## AlInO₃ (C2/m)
r²SCAN results
calculated energy gap: 3.25 eV

## HfTaAl6 (P4/mmm), (001) surface
r²SCAN results
γ_surf: 2.10 J/m²

## Mn₂NiN₂ (I4/mmm), (001) facet
r²SCAN results
non-dissociative H₂O adsorption energy with the r2SCAN functional: -0.38 eV

## AlFe₆Ge (P4/mmm)
r²SCAN results
magnetic moment per atom: 1.84 μB/atom

## Al₂Se₂S (Cc)
r2SCAN+rVV10 results
atomic volume: 23.8 Å3/atom

## SrHCl (P4/nmm)
an optimally tuned hybrid with spin-orbit coupling results
calculated energy gap: 6.46 eV

## Mo₅GeB₂ (I4/mcm), (001) facet
r²SCAN results
non-dissociative NH₃ adsorption energy with the r2SCAN functional: -1.13 eV

## TiZr₅N₆ (C2/m), V_N⁰ center, N-rich
r²SCAN results
defect formation energy: 3.44 eV

## TaTiSbO₆ (P1̄)
r2SCAN+U results
shear elastic modulus: 69 GPa
Young's modulus (Y): 174 GPa

## Pd₇ScSi₂ (I4/mmm)
r²SCAN results
density: 9.10 g/cm^3
energy relative to competing phases: 22 meV atom⁻¹
crystal binding energy relative to isolated atoms: 4.98 eV/atom
electronic density of states at the Fermi level N(EF): 0.27 per eV per atom

## Cd8Te7Se (F-43m)
a fit to the RPA's screening (on r2SCAN's bands) results
inverse screening length μ: 1.13 Å⁻¹

## Re₂TaTi₆ (I4/mmm)
r²SCAN results
density: 9.39 g/cm^3
energy relative to competing phases: 87 meV atom⁻¹
crystal binding energy relative to isolated atoms: 5.80 eV/atom
electronic density of states at the Fermi level N(EF): 1.08 per eV per atom